Computed values

formula & symmetry & case & theory & result \\
\hline
LaIrGeN & - & (100) film, about 10 Å thick (on the ordered crystal's own axes), with Co for the outermost Ir & r²SCAN & work function 2.9 eV \\
VMo & P4/nmm & - & GGA-PBEsol & density of states within about 0.2 eV of the Fermi level 0.713 states/eV per atom; mean Fermi velocity 5.833 10⁵ m/s; shear modulus (Hill average) 88.18 GPa; Young's modulus (Hill average) 235.6 GPa; elastic constant C11 420.8 GPa; elastic constant C12 146.3 GPa \\
Ba2HgAsSb(100) & P2_1/m & 15.3 Å thick film & GGA-PBEsol & ionization energy 3.1 eV \\
WSTe & - & v_W (q = 0) (12-fold site) in a sheet, pure-element reservoirs, 36-atom supercell & MACE-MPA-0 (machine-learned potential) & formation energy 2.0 eV \\